Task: estimate the r2SCAN+rVV10 result for tetragonal CsRaBi [P4/nmm].
Answer: net magnetic moment 0.00 μB/atom

Task: estimate the the RPA on formation and cohesion (on PBEsol's orbitals) result for KSnP [P63mc] (remark: from white Sn).
Answer: formation energy by the RPA -0.46 eV per atom

Task: estimate the r2SCAN+rVV10 result for LaHBr2 [P63/mmc].
Answer: volume 25.4 Å³/atom

Q: What does r2SCAN meta-GGA give for orthorhombic AgCrSbS4 [Imma]?
A: The density is 4.65 g/cm³, the energy above competing phases is -6 meV/atom, the cohesive energy is 3.50 eV/atom and the states at Fermi level is 0.11 per eV per atom.

Task: estimate the r2SCAN+rVV10 result for cubic Ni2TaGa [Fm-3m].
Answer: formation energy -0.38 eV/atom

Q: What does r2SCAN+rVV10 give for RbAuTe [P63/mmc]?
A: The density is 6.92 g/cm³, the energy above competing phases is -48 meV/atom, the cohesive energy is 3.12 eV/atom and the states at Fermi level is 0.02 per eV per atom.

Q: What does r2SCAN+rVV10 give for vulcanite cupric telluride [Pmmn]?
A: The bulk modulus is 29 GPa.

Q: What does DFT (PBE) give for rhombohedral Y2Cu2CdTe5 [R3m]?
A: The formation energy is -0.80 eV/atom.

Task: estimate the r2SCAN+rVV10 result for monoclinic Se2S [C2] (remark: the crystal is unstable).
Answer: energy given off on taking up O2 3.31 eV per molecule

Q: What does r2SCAN+rVV10 give for trigonal Pb2CdI6 [P-3m1]?
A: The volume is 39.9 Å³/atom.

Task: estimate the DFT (PBE) result for cubic Li2PdGa [F-43m].
Answer: volume 14.2 Å³/atom

Task: estimate the r2SCAN meta-GGA result for a (110)-oriented tetragonal CeRu2B2C surface [I4/mmm].
Answer: surface energy 1.75 J/m2